Calculated properties

Crystal & Symmetry & System & Functional & Remark & Work function [eV] \\
\hline
Ni8Sb(101) slab & I4/mmm, No. 139 & slab thickness = 12.9 Å & HSE06 hybrid DFT & doubtful & 4.22 \\